Formula & Symmetry & Case & Theory & Remark & Result \\
\hline
In3As2Sb & Pmm2, No. 25 & neutral antimony-on-indium antisite defect (site 3 of 4), 24-atom host supercell & vdW-DF3-opt1 & - & theoretical energy of the lowest unoccupied state relative to the highest occupied state 0.000 eV \\
Ga7NiSb8 & Fmm2 & close pair & hybrid DFT (HSE06) & - & theoretical energy of the lowest unoccupied state relative to the highest occupied state 0.000 eV \\
TlHg2AgS4 & I-42m, No. 121 & substitutional copper on the silver site, 1 of 4 replaced & DFT (PBEsol) & - & theoretical energy of the lowest unoccupied state relative to the highest occupied state 0.000 eV \\
AlTi4N3 MAX phase & - & substitutional manganese on the titanium site (3-fold site), Mn doping level: 4.17% & vdW-DF-C09 & doubtful: the moment doesn't fit the electron count, so bands are partly filled on this k-mesh & theoretical energy of the lowest unoccupied state relative to the highest occupied state 0.000 eV \\
SnSi15 & Pmm2, No. 25 & substitutional boron on the silicon site (site 2 of 11), 1 of 30 replaced & DFT (LDA) & - & theoretical energy of the lowest unoccupied state relative to the highest occupied state 0.000 eV \\
antifluorite Mg2Ge & - & substitutional silver on the magnesium site, 1 of 16 replaced & hybrid DFT (HSE06) & - & theoretical energy of the lowest unoccupied state relative to the highest occupied state 0.000 eV \\
AlCoMn2 & F-43m, No. 216 & substitutional gallium on the cobalt site, 1 of 8 replaced & r²SCAN+rVV10 & - & theoretical energy of the lowest unoccupied state relative to the highest occupied state 0.000 eV \\
GeSb2Se4 & R3m, No. 160 & neutral native antimony interstitial, 28-atom host supercell & rev-vdW-DF2 & - & theoretical energy of the lowest unoccupied state relative to the highest occupied state 0.000 eV \\
Al5GaP3Sb3 & Pmm2, No. 25 & neutral phosphorus-on-aluminum antisite defect (next to 4 P), 24-atom host supercell & SCAN & - & theoretical energy of the lowest unoccupied state relative to the highest occupied state 0.076 eV \\
1T-SnSe2 & P-3m1 & V substituting for Sn, 25% V & HSEsol & doubtful: the moment doesn't fit the electron count, so bands are partly filled on this k-mesh & theoretical energy of the lowest unoccupied state relative to the highest occupied state 0.000 eV; net magnetic moment of the simulation cell (spin only) 1.81 μB; largest on-site spin moment 1.865 μB \\
chalcopyrite MgGeP2 & - & substitutional tungsten on the magnesium site, W doping level: 25% & DFT (LDA) & - & theoretical energy of the lowest unoccupied state relative to the highest occupied state 0.000 eV \\
CdPtLu4 & F-43m, No. 216 & neutral cadmium vacancy defect, 24-atom host supercell & DFT (PBEsol) & - & theoretical energy of the lowest unoccupied state relative to the highest occupied state 0.000 eV \\
VZnO3 & Cmcm, No. 63 & substitutional nitrogen on the oxygen site (4-fold site), 1 of 18 replaced & hybrid DFT (HSE06) & - & theoretical energy of the lowest unoccupied state relative to the highest occupied state 1.810 eV; net magnetic moment of the simulation cell (spin only) 5 μB; largest on-site spin moment 0.795 μB \\
Ga6InP7 & R3m, No. 160 & substitutional zinc on the gallium site (site 1 of 6), 1 of 18 replaced & DFT (LDA) & - & theoretical energy of the lowest unoccupied state relative to the highest occupied state 0.000 eV \\
S4O15I2 & P1 & Se substituting for I (site 1 of 2), 25% Se & PBE0-1/3 & - & theoretical energy of the lowest unoccupied state relative to the highest occupied state 3.628 eV; net magnetic moment of the simulation cell (spin only) 1 μB \\
SnCd2Pb4Te7 & Cm, No. 8 & - & mBEEF & - & theoretical energy of the lowest unoccupied state relative to the highest occupied state 0.174 eV \\
Ga4B3P7 & Cm & neutral P vacancy (site 5 of 7), 42-atom cell & DFT (r2SCAN) & - & theoretical energy of the lowest unoccupied state relative to the highest occupied state 0.140 eV \\
InSb & P3m1, No. 156 & - & DFT (r2SCAN) & - & theoretical energy of the lowest unoccupied state relative to the highest occupied state 0.059 eV \\
Hf2Sn2S5Se3 & Pm & Sb substituting for S (site 2 of 5), 1 in 10 & r²SCAN+rVV10 & - & theoretical energy of the lowest unoccupied state relative to the highest occupied state 0.000 eV \\
RaB2PbO6 & R-3, No. 148 & neutral interstitial fluorine atom, 30-atom host supercell & DD-r²SCANH & - & theoretical energy of the lowest unoccupied state relative to the highest occupied state 1.541 eV; net magnetic moment of the simulation cell (spin only) 1 μB; largest on-site spin moment 0.313 μB \\
Po2Bi2Se & R-3m, No. 166 & substitutional chlorine on the selenium site, 1 of 7 replaced & vdW-DF & - & theoretical energy of the lowest unoccupied state relative to the highest occupied state 0.000 eV \\
tetragonal zircon VBiO4 & - & substitutional hydrogen on the oxygen site, 1 of 24 replaced & r²SCAN+rVV10 & - & theoretical energy of the lowest unoccupied state relative to the highest occupied state 0.797 eV \\
AlB3P4 & R3m & Sb substituting for P (site 3 of 4), 1 in 16 & AM05 & - & theoretical energy of the lowest unoccupied state relative to the highest occupied state 0.000 eV \\
Sn2GeSi9 & P1 & P substituting for Sn (next to 2 Ge and 2 Si), 1 in 4 & DFT (PBEsol) & - & theoretical energy of the lowest unoccupied state relative to the highest occupied state 0.000 eV \\